Computed values

With a learned potential, Reuss's bound at 300 K, on a structure that the potential relaxed and DFT didn't, we obtain for cubic La3 Pd3 Sb4 (I-43d) a bulk modulus in the Reuss approximation at room temperature computed with a machine-learned force field of 82.7 GPa.
With PET-OMat, Reuss's bound at 300 K (on a structure that the potential relaxed and DFT didn't), we obtain for cubic Mg1 Yb3 (Pm-3m) a bulk modulus in the Reuss approximation at room temperature computed with a machine-learned force field of 40 GPa.